Calculated properties

amorphous Sb-Se-As (35 at.% Se and 5 at.% As, balance Sb) was studied in r²SCAN+rVV10 (remark: a learned potential made the glass), where its harmonic c$_{V}$ at 500 K equals 0.236 J/(g K) and its harmonic c$_{V}$ at 600 K equals 0.237 J/(g K).